TaVW14 (space group Cmmm) was studied in r2SCAN, where its formation energy from the elements equals -0.05 eV/atom. In2NbBr4Cl2 (space group C2/m) was studied in HSE06, where its theoretical smallest direct gap equals 1.48 eV. Within r2SCAN, Y3Pd2Zn3 (space group P-62m) is found to have an unscreened plasma energy of the conduction electrons of 3.72 eV, a minimum unscreened plasma energy over polarizations of 2.94 eV, a lowest plasmon frequency of 13.08 eV, a plasmonic figure of merit −ε′/ε″ at 633 nm of 0.57, a solar absorptance α_s (opaque) of 35 % and a luminous transmittance of a 10 nm thick film of 34 %. Sc2CuGa3 (space group Pmm2) was studied in r2SCAN, where its ε_1 at 633 nm equals -0.38 and its dielectric loss factor ε″ at 633 nm wavelength equals 18. BaFeH2P3O11 (space group P1) was studied in r2SCAN+U, where its average QTAIM charge of Ba equals 1.73 e, its average QTAIM charge of Fe equals 2.07 e, its average QTAIM charge of H equals 0.67 e, its average QTAIM charge of P equals 3.88 e and its average QTAIM charge of O equals -1.53 e. SrIn2Se4 (space group Fddd) was studied in r2SCAN+rVV10 shifted to the HSE06 gap, where its refractive index n (λ → ∞) equals 2.50, its electronic dielectric constant equals 6.24, its optical constant n at 589 nm equals 2.71, its birefringence in the long-wavelength limit equals 0.227, its birefringence at 589 nm equals 0.309 and its photon energy at which the direct absorption coefficient reaches 1 μm⁻¹ equals 2.60 eV. Y3CoSi2 (space group Pnma) was studied in r2SCAN, where its electric field gradient (EFG) V_zz at cobalt nuclei equals 6.01 ×10²¹ V/m², its η_Q(Co) equals 0.57, its Co NQCC (absolute value) equals 61.1 MHz and its max. NQR freq. (Co) equals 12.6 MHz. Sr3Ca2Al5Sn (space group P-6m2) was studied in r2SCAN, where its average Bader volume of Sr equals 20.9 Å^3, its average Bader volume of Ca equals 18.4 Å^3, its average Bader volume of Al equals 28.7 Å^3 and its average Bader volume of Sn equals 61.4 Å^3. Within r2SCAN, ScTiAl4 (space group F-43m) is found to have a volume per atom of 17.0 Å³ per atom. Pd2Ge (space group P4/nmm) was studied in r2SCAN, where its reflectivity (450 nm) equals 49 %, its reflectivity (550 nm) equals 53 %, its reflectivity (633 nm) equals 62 % and its reflectivity (650 nm) equals 64 %. C12H18N4O6 (space group P21/c) was studied in r2SCAN+rVV10 shifted to the HSE06 gap, where its refractive index n (λ → ∞) equals 1.77, its electronic dielectric constant equals 3.12, its optical constant n at 589 nm equals 1.87, its birefringence in the long-wavelength limit equals 0.365, its birefringence at 589 nm equals 0.516 and its V_d equals 8.1. RbCu2SnF8 (space group P-1) was studied in r2SCAN+U, where its shortest Cu–F bond length equals 1.95 Å, its shortest Sn–F bond length equals 1.97 Å and its shortest Rb–F bond length equals 2.82 Å. Ba2SrCrN4 (space group Pmmn) was studied in r2SCAN, where its average Bader volume of Ba equals 25.0 Å^3, its average Bader volume of Sr equals 19.2 Å^3, its average Bader volume of Cr equals 8.0 Å^3 and its average Bader volume of N equals 17.4 Å^3. Pt2Si (space group P-62m) was studied in r2SCAN, where its DOS at the Fermi level (SOC included) equals 0.19 per eV per atom and its binding energy per atom relative to free atoms (SOC included) equals 5.58 eV/atom. Within r2SCAN, ThAs2 (space group P4/nmm) is found to have an average QTAIM charge of Th of 1.96 e and an average QTAIM charge of As of -0.98 e. Ba2BiAt (space group R-3m) was studied in r2SCAN+rVV10, where its valence-band hole effective mass within the ab plane equals 1.6 m₀ and its hole effective mass along c equals 2.5 m₀.